Calculated properties

diamond cubic elemental silicon, C at an interstitial site next to a Pt substitutional (C_i–Pt_Si), charge +1, spin 1/2, about Cs symmetry, nucleus: C with 3 Si at 1.81 to 1.84 Å, part of the defect and with the most spin
functional: r2SCAN on HSE06 geometries
N↑ − N↓ in the atom's Voronoi cell: 0.552 electrons

4H-carborundum, Cr substituting for Si (CrSi), 4H polytype, charge -1, spin 3/2, on the quasi-cubic site of Si, about Cs symmetry, nucleus: C with 3 Si at 1.85 to 1.86 Å and 1 Cr at 2.02 Å, 2.02 Å from the atom with the most spin
functional: r2SCAN on HSE06 geometries
N↑ − N↓ in the atom's Voronoi cell: -0.020 electrons

monoclinic HfO2 (space group P21/c), F on O's site next to interstitial F, charge +1, spin 1/2, on the O site with 3 Hf at a mean 2.08 Å, about C1 symmetry, nucleus: Hf with 6 O at 2.04 to 2.22 Å and 2 F at 2.22 to 2.43 Å, 2.21 Å from the atom with the most spin
functional: PBEsol on HSE06 geometries
remark: a lower, rearranged state exists
N↑ − N↓ in the atom's Voronoi cell: -0.001 electrons

β-trisilicon tetranitride, C substituting for N next to Al substituting for Si (CN–AlSi), charge +1, spin 1/2, on the N site with 3 Si at a mean 1.73 Å, about C1 symmetry, nucleus: Si with 4 N at 1.70 to 1.90 Å, 2.72 Å from the atom with the most spin
functional: hybrid DFT (HSE06)
N↑ − N↓ in the atom's Voronoi cell: 0.009 electrons
integrated s spin density inside the atomic PAW sphere: 0.002 electrons
PAW-sphere p spin population of the atom: 0.004 electrons
d-projected spin magnetization within the atom's PAW sphere: 0.001 electrons